We ran r2SCAN+rVV10//rev-vdW-DF2 on the surface reaction CFO_ads → CF_ads + O_ads on single-crystal Mo(110) (remark: the same calculation in rev-vdW-DF2 missed its lab check) and found that its intrinsic activation energy of the surface step, from the adsorbed reactant is 0.39 eV.
We ran optB88-vdW//rev-vdW-DF2 on the reaction Ru(C6H6)(chd)* → Ru(cyclo[CCHCHCHCHCH])(chd)* + H* on Ru(0001) precovered with 3.8 NH per nm² (1.59 nm² cell, chd: 1,3-cyclohexadiene) (remark: the same calculation in rev-vdW-DF2 missed its lab check on clean surfaces' barriers) and found that its intrinsic activation energy of the surface step, from the adsorbed reactant is 0.75 eV and its ΔE_TS relative to the clean surface (gas-phase reference for both) is 0.67 eV.